First-principles data

compound  case  method  remark  potential energy relative to the slab at rest and the projectile at infinity [eV]
F/Si(100)-(2×1) (two F per dimer, one on each atom)  one impact of a neutral 5 eV H atom, incident along the surface normal, aim point 0.1 Å from the topmost Si, trajectory 0.59 Å from F (1.5 Å above the top) and 0.10 Å from a top Si, T = 0 K, at peak force on the projectile  r²SCAN+rVV10 on r²SCAN geometries  not checked against measurements; one trajectory, not a mean  3.24